{"formula": "NaCaSiO₃(OH)", "sg": "P2₁", "case": "calculated at 300 K", "xc": "r²SCAN", "specific-heat-weighted anharmonic phonon linewidth in percent of frequency": 3.7}
{"formula": "Cd2Ge2AsP3", "sg": "C2", "xc": "r²SCAN", "u_rms(As) along a at 298 K [Å]": 0.102, "root-mean-square displacement of arsenic atoms along b at 298 K [Å]": 0.090, "u_rms,∥c(As, 298 K) [Å]": 0.092, "u_rms(P) along a at 298 K [Å]": 0.092, "root-mean-square displacement of phosphorus atoms along b at 298 K [Å]": 0.091, "u_rms,∥c(P, 298 K) [Å]": 0.090}
{"formula": "La₂NiIr₃", "sg": "R3̄m", "xc": "r²SCAN", "lanthanum electric field gradient (V_zz) [×10²¹ V/m²]": 0.42, "La quadrupolar coupling constant C_Q (absolute value) [MHz]": 2.07, "maximum lanthanum nuclear quadrupole resonance (NQR) frequency [MHz]": 0.444}
{"formula": "Sc2(CN2)3", "sg": "R-3c", "case": "at 300 K", "xc": "r²SCAN", "frequency below which phonons contribute 90% of κ_L in 100 nm grains [cm-1]": 245}
{"formula": "AcMnAsO₆", "sg": "P312", "xc": "r²SCAN+SOC", "magnetocrystalline anisotropy constant [MJ/m³]": 0.026, "MCA energy [meV per magnetic atom]": 0.019}
{"formula": "Ru₂CrGe", "sg": "Fm3̄m", "xc": "r²SCAN+SOC", "magnetocrystalline anisotropy constant [MJ/m³]": 0.011, "MCA energy [meV per magnetic atom]": 0.0036}
{"formula": "HfGe/AlGaAs₂(001) contact", "xc": "r²SCAN with HSE06 band edges", "remark": "this method failed its lab check", "n-SBH [eV]": 0.71, "p-SBH [eV]": 1.03}
{"formula": "V₂CoPt₃", "sg": "Cmmm", "xc": "r²SCAN+SOC", "magnetocrystalline anisotropy constant [MJ/m³]": 1.21, "MCA energy [meV per magnetic atom]": 0.21}
{"formula": "Sr₂NF (strontium nitride fluoride)", "sg": "Fd3̄m", "case": "interstitial fluorine (Fᵢ), Δμ at the growth limit of lowest defect ΔH_f", "xc": "r²SCAN with HSE06 band edges", "remark": "further charges may be stable", "E_form at the VBM (q = 0) [eV]": 0.92, "E_form at the VBM (q = -1) [eV]": 1.58}
{"formula": "cubic Bi₂Sn₂O₇(110) on top of cubic PbS(110)", "xc": "r²SCAN+rVV10 with HSE06 band edges", "remark": "this method missed its lab check", "conduction band offset E_c(Bi₂Sn₂O₇) − E_c(PbS) [eV]": -0.02}
{"formula": "La₄Pt₃Au", "sg": "Pmm2", "case": "197Au Mössbauer spectrum", "xc": "r²SCAN", "gold quadrupole splitting Δ [mm/s]": 2.00, "gold electric field gradient (V_zz) [×10²¹ V/m²]": 18.8, "EFG asymmetry parameter η at the Au site": 0.01}
{"formula": "LaAgSnTe₃", "sg": "P2₁/m", "xc": "HSE06+SOC", "900 K undoped thermopower along the axis of third-highest σ [μV K⁻¹]": -36}